## BAs (space group F-43m), under a constant hydrostatic tension of 2 GPa, in tension along [111], other stresses relaxed, stress and strain counted from the hydrostatic state
r2SCAN meta-GGA results
shortest B-As distance (among the unstrained crystal's neighbours, at the highest stress): 2.09 Å
longest B-As distance (among the unstrained crystal's neighbours, at the highest stress): 2.41 Å